Simulation summary

Compound  Symmetry  Functional  Volume [Å³ per atom]
ordered Si₀.₅Ge₂.₅P₄  Pm  PET-MAD-S 1.6 (machine-learned potential)  22.9